Calculated properties

According to r²SCAN, TiCuB in Cmcm has an atomic volume of 10.8 Å³/atom.
According to HSE06, hexagonal Y2CS in P63/mmc has an atomic volume of 19.1 Å³/atom.
According to PET-MAD-S 1.6+D3(BJ) (machine-learned potential), orthorhombic CsHg2InSe4 in I222 has an atomic volume of 33.5 Å³/atom.
According to PET-MAD-S 1.6+D3(BJ) (machine-learned potential), monoclinic Ba3Sr3Au4Zn4As8 in C2/m has an atomic volume of 24.7 Å³/atom.